DFT results

orthorhombic FeVZnO₄ (Cmcm, #63) by PBE+U => average volume per atom 12.0 Å³ per atom
SnC5Si2 (P3m1) by GFN1-xTB (tight binding) => elastic constant C33 476.6 GPa, elastic constant C44 74.71 GPa
double perovskite WMgSr₂O₆ (I4/m, #87), at 10 GPa by PBE (remark: doubtful) => electron band mass 1.18 m_e
MnBr2 (C2/m), on the lattice of MnCl2 by PBE => magnetic moment per atom 0.00 μB/atom
rhombohedral RuBiO₃ (R3c, #161) by PBE => lowest zone-center optical phonon frequency (negative if imaginary) 73.49 cm⁻¹
rhombohedral AsGaSe₂Te (R3m, #160) by LDA => average DOS within approximately ±0.2 eV of the Fermi level 0.183 states/eV per atom
monoclinic Sn₄Ag₃Au₂Ni₃ (P2/m, #10) by r2SCAN+rVV10 => average DOS within approximately ±0.4 eV of the Fermi level 0.371 states/eV per atom
hexagonal ZnS (P6₃mc, #186) by HSE06@PBE => calculated lowest direct bandgap 3.403 eV [experiment: ZnS (β, F-43m): band gap = 3.54 eV (300 K)]
zinc-blende GaSb (F-43m) by r2SCAN+D4 => electron band mass 0.03 m_e [experiment: electron mass = 0.04 m_e (298 K)]
rhombohedral Al₂BiLuO₆ (R32, #155) by PBE => average volume per atom 10.6 Å³ per atom
rhombohedral GeSi₂N₄ (R3m, #160), at 16 GPa by PBEsol => electron band mass 0.36 m_e
monoclinic Sn₂Ge₂SeTe₃ (Cm, #8) by PW91 (remark: doubtful: the gap is so narrow that the bands may be inverted) => harmonic mean of the directional hole effective masses 0.354 m_e